DFT results

We ran r²SCAN on Li₂CdSTe (P3m1, trigonal) and found that its computed band gap is 2.13 eV.

We ran r²SCAN on TaFe₂B₄ (Immm, orthorhombic) and found that its density of states within about 0.2 eV of the Fermi level is 0.359 states/eV per atom, its spin polarisation near the Fermi level is -47.62 % and its largest spin moment on one atom is 1.333 μB.

We ran HSE06+D3 on C7H9N (Fdd2) (at 1 GPa) and found that its computed smallest direct gap is 5.308 eV.

We ran PET-OMAD-S (machine-learned potential) on Li₂V₂Se₃S (P3m1, trigonal) and found that its shear modulus (Hill average) is 52.55 GPa, its Young's modulus (Hill average) is 128.0 GPa, its elastic constant C11 is 162.2 GPa, its elastic constant C12 is 49.09 GPa, its elastic constant C13 is 34.33 GPa and its elastic constant C33 is 127.0 GPa.

When zirconium silicate (ZrSiO₄) (Cmmm, orthorhombic) is calculated with mBJ, the hole mass (harmonic mean over directions) is 2.031 m_e.

When Si₄CSn₃ (Pmm2, orthorhombic) (+1% biaxial strain in the (001) plane) is calculated with GFN1-xTB (tight binding), the volume is 21.6 Å³/atom.

We ran HSEsol on Ruddlesden-Popper Ba2ZrO4 (I4/mmm) (+3% uniaxial strain along [001], other dimensions held) and found that its computed band gap is 4.63 eV.

When Pb₃BiO₆ (R-3, rhombohedral) is calculated with HSEsol, the computed band gap is 0.00 eV.

When MgCdSeTe (R3m, rhombohedral) is calculated with HLE17, the mean electron effective mass is 0.19 m_e.

We ran v2-sregTM on chromium ditelluride (CrTe₂) (Pnnm, orthorhombic) (remark: not the ground state) and found that its density of states within about 0.2 eV of the Fermi level is 0.481 states/eV per atom and its largest spin moment on one atom is 2.459 μB.

We ran GGA-PBEsol on rock-salt TaC (Fm-3m) (+1.6% uniaxial strain along [110]) and found that its density of states within about 0.2 eV of the Fermi level is 0.308 states/eV per atom, its mean Fermi velocity is 9.637 10⁵ m/s, its energy relative to the unstrained cell is 4.461 meV/atom and its uniaxial stress, positive in tension is 8.256 GPa.

We ran GGA-PBEsol on SrRhNiBiSb (P4/nmm, tetragonal) (+2.25% shear strain between [100] and [001]) and found that its computed band gap is 0.00 eV.

When V₃Hf₃GeSi₂ (P-62m, hexagonal) is calculated with GAM, the computed band gap is 0.00 eV.

When Co₃BSn (Pm-3m, cubic) is calculated with MACE-MPA-0 (machine-learned potential), the volume is 11.5 Å³/atom.

We ran HSE on Cd₃InTa₂Pd₁₈ (I4mm, tetragonal) and found that its formation energy is -0.56 eV/atom.

When Pb₂SrCaSe₄ (P2/m, monoclinic) is calculated with r²SCAN, the volume is 29.3 Å³/atom.